First-principles data

Task: estimate the GGA-PBEsol result for Al substituting for Sn in Ba2ZrSnO6 [Fm-3m] (1 in 4) (remark: doubtful).
Answer: net spin magnetic moment per cell 0.310 Bohr magnetons and max. atomic spin moment ms 0.021 Bohr magnetons

Q: What does PBEsol+D3(BJ) give for neutral V_P (site 1 of 2) in orthorhombic cadmium diphosphide (periodic cell with 24 atoms) (remark: doubtful: the moment doesn't fit the electron count, so bands are partly filled on this k-mesh)?
A: The net spin magnetic moment per cell is 0.570 Bohr magnetons and the max. atomic spin moment ms is 0.158 Bohr magnetons.

Task: estimate the GGA-PBEsol result for a neutral S vacancy in O3-type NaCrS2 [R-3m] (28-atom cell).
Answer: net spin magnetic moment per cell 21 Bohr magnetons and max. atomic spin moment ms 2.684 Bohr magnetons

Q: What does r²SCAN give for neutral V_In in indium gallium aluminum oxide InGaAl2O6 [R3] (periodic cell with 40 atoms)?
A: The net spin magnetic moment per cell is 3 Bohr magnetons and the max. atomic spin moment ms is 0.526 Bohr magnetons.

Task: estimate the GGA-PBEsol result for K_Ba (site 3 of 3) in barium niobium oxide Ba4Nb2O9 [P63/m] (1-in-8 replacement).
Answer: net spin magnetic moment per cell 1 Bohr magnetons and max. atomic spin moment ms 0.109 Bohr magnetons

Q: What does GGA-PBE give for Pb substituting for Sb in a sheet of BiSbTe3 (under +3% of biaxial strain in its plane, 25% Pb) (remark: doubtful: the moment doesn't fit the electron count, so bands are partly filled on this k-mesh)?
A: The net spin magnetic moment per cell is 0.777 Bohr magnetons and the max. atomic spin moment ms is 0.076 Bohr magnetons.

Task: estimate the r²SCAN result for Bi_S in a sheet of Al2SeS (1-in-8 replacement).
Answer: net spin magnetic moment per cell 1 Bohr magnetons and max. atomic spin moment ms 0.218 Bohr magnetons

Task: estimate the r²SCAN result for neutral N_i in willemite-II trisilicon tetranitride (periodic cell with 56 atoms).
Answer: net spin magnetic moment per cell 1 Bohr magnetons and max. atomic spin moment ms 0.250 Bohr magnetons

Task: estimate the PW91 result for neutral F_i in alpha-calcium difluoride (periodic cell with 24 atoms).
Answer: net spin magnetic moment per cell 1 Bohr magnetons and max. atomic spin moment ms 0.446 Bohr magnetons

Q: What does GGA-PBEsol give for vanadium on the W site in double perovskite strontium nickel tungstate [I4/m] (1-in-4 replacement)?
A: The net spin magnetic moment per cell is 7 Bohr magnetons and the max. atomic spin moment ms is 1.399 Bohr magnetons.

Task: estimate the vdW-DF-cx result for Br_Se in GeSiS2Se2 [P1] (1-in-12 replacement).
Answer: net spin magnetic moment per cell 1 Bohr magnetons and max. atomic spin moment ms 0.222 Bohr magnetons

Q: What does GGA-PBE give for neutral V_Sr in cubic perovskite strontium chromite [Pm-3m] (periodic cell with 40 atoms)?
A: The net spin magnetic moment per cell is 0.240 Bohr magnetons and the max. atomic spin moment ms is 1.194 Bohr magnetons.

Task: estimate the r²SCAN result for Zn_In in indium aluminum gallium nitride InAl3Ga2N6 [Cm] (1-in-4 replacement).
Answer: net spin magnetic moment per cell 1 Bohr magnetons and max. atomic spin moment ms 0.243 Bohr magnetons

Q: What does DFT-LDA give for C_N (4-fold site) in AlBN2 [Cm] (1-in-16 replacement)?
A: The net spin magnetic moment per cell is 1 Bohr magnetons and the max. atomic spin moment ms is 0.594 Bohr magnetons.

Task: estimate the GGA-PBE result for In substituting for Sn (next to 4 Ge) in Sn2Ge7Si3 [P3m1] (25% In) (remark: doubtful).
Answer: net spin magnetic moment per cell 0.343 Bohr magnetons and max. atomic spin moment ms 0.111 Bohr magnetons

Q: What does revPBE+D3(BJ) give for Hg substituting for Ga in AlCu2GaO4 [P-3m1] (1 in 4)?
A: The net spin magnetic moment per cell is 0.957 Bohr magnetons and the max. atomic spin moment ms is 0.111 Bohr magnetons.